Calculations on one He atom in WO3 in non-crystalline form with transition-state theory on r²SCAN on r²SCAN+rVV10 geometries (remark: not checked against measurements; a learned potential made the glass; its cells are open ones, with large voids; may be far too high, as there is hardly a barrier; uncertain by an order of magnitude or more; a real film may be far more permeable; in some cells the top is approximate, as no saddle converged, or the barrier is only a lower bound for its path, or a lower path may be missing) yield a base-10 logarithm of the dilute-gas permeability P in mol/(m s Pa) at 25 °C, median across 3 cells of -12.0, a base-10 logarithm of the dilute-gas permeability P in mol/(m s Pa) at 200 °C, median across 3 cells of -11.9 and a base-10 logarithm of the dilute-gas permeability P in mol/(m s Pa) at 400 °C, median across 3 cells of -11.8.
Calculations on one NO molecule in amorphous SiO2 of ordinary density, built by bond switching (at one cell's bottleneck, in a ring of 9 Si and 9 O atoms, centred 2.1 Å from the nearest atom of the undisturbed glass, closest contact N to O 2.42 Å) with transition-state theory on r²SCAN+rVV10 (remark: not checked against measurements; the glass is a bond-switching model; the search can miss sites where the gas takes an electron or reacts; uncertain by an order of magnitude or more; a real film may be far more permeable) yield a log10(P in mol/m/s/Pa) for the given cell, dilute-gas regime, 25 °C of -27.2, a log10(P in mol/m/s/Pa) for the given cell, dilute-gas regime, 200 °C of -22.8, a log10(P in mol/m/s/Pa) for the given cell, dilute-gas regime, 400 °C of -20.6 and a log10(P in mol/m/s/Pa) for the given cell, dilute-gas regime, 900 °C of -18.2.